Ta3Os (Pm-3n); DFT (PBEsol); bulk modulus K 268 GPa
hafnium antimonide Hf₅Sb₄ (No. 87); PET-OMAD-S (machine-learned potential); bulk modulus K 56 GPa
titanium nickel boride TiNi₂B₄ (No. 71); MACE-MPA-0 (machine-learned potential); bulk modulus K 239 GPa
Hf-Mn-Fe-Co compound Hf₄Mn₂Fe₃Co₃ (No. 12); MACE-MPA-0 (machine-learned potential); bulk modulus K 159 GPa
gallium phosphide Ga₁₃P₂ (No. 166); PET-MAD-S 1.6 (machine-learned potential); bulk modulus K 52 GPa
HgZn2Te3 (Cc); Stillinger-Weber (force field); bulk modulus K 49 GPa
Sc-Mo-Al-In compound ScMo₂AlIn₃ (No. 8); DFT (PBEsol); bulk modulus K 124 GPa
SrMnCl4 (P2/m), on the lattice of CaMnCl4; r²SCAN+rVV10; bulk modulus K 30 GPa
As₂La₄NbTe (No. 10); r2SCAN meta-GGA; bulk modulus K 57 GPa
Hf3RhNi2Al3 (P-62m); DFT (PBEsol); bulk modulus K 160 GPa
Ta-Mo compound Ta₅Mo (No. 65); EAM (force field); bulk modulus K 202 GPa
BeSb₂Si (No. 38); r2SCAN meta-GGA; bulk modulus K 60 GPa
HfN₂OZr (No. 107); r2SCAN meta-GGA; bulk modulus K 165 GPa
AlTa2W8 (C2/m); DFT (PBEsol); bulk modulus K 273 GPa
Na2PdBr6 (R-3); PET-MAD-S 1.6+D3(BJ) (machine-learned potential); bulk modulus K 19 GPa
barium scandium selenide Ba₂ScSe₄ (No. 139); SevenNet-l3i5 (machine-learned potential); bulk modulus K 38 GPa
Co-Cu compound Co₅Cu₃ (No. 25); PET-OMat-S (machine-learned potential); bulk modulus K 175 GPa
CdHgS2 (P4/mmm); MACE-MPA-0 (machine-learned potential); bulk modulus K 68 GPa
zirconium iridium silicide ZrIrSi (No. 62), lattice fixed to that of NbIrSi; PET-MAD-S 1.6 (machine-learned potential); bulk modulus K 248 GPa
Ti-Ni-Al compound TiNi₃Al₅ (No. 44); SevenNet-l3i5 (machine-learned potential); bulk modulus K 102 GPa
magnesium platinum silicide Mg₂Pt₃Si (No. 166); PET-OMat-S (machine-learned potential); bulk modulus K 148 GPa
Co-Pt compound Co₄Pt₃ (No. 44); PET-OMat-S (machine-learned potential); bulk modulus K 185 GPa
C₄HfSiTa₂ (No. 156); PET-OMat-S (machine-learned potential); bulk modulus K 182 GPa
Sn3Ge12Si (P3m1); GFN1-xTB (tight binding); bulk modulus K 66 GPa
Fe-Pd-Ni compound FePd₆Ni (No. 123); EAM (force field); bulk modulus K 191 GPa
Ni-Pb-Ga compound Ni₂PbGa₂ (No. 194); r2SCAN meta-GGA; bulk modulus K 107 GPa
Ba₂Se₃SiTe (No. 11); SevenNet-l3i5+D3(BJ) (machine-learned potential); bulk modulus K 29 GPa
Cr-Ru compound CrRu₃ (No. 221); DFT (PBEsol); bulk modulus K 325 GPa
YLuK2F8 (P4/mmm); SevenNet-0 (machine-learned potential); bulk modulus K 65 GPa
RuPtP (F-43m); PET-OMat-S (machine-learned potential); bulk modulus K 228 GPa
lithium gallium selenide LiGaSe₂ (No. 115); PBEsol+D3(BJ); bulk modulus K 46 GPa
Sc-Cu-Hg compound Sc₃Cu₂Hg (No. 123); r2SCAN meta-GGA; bulk modulus K 93 GPa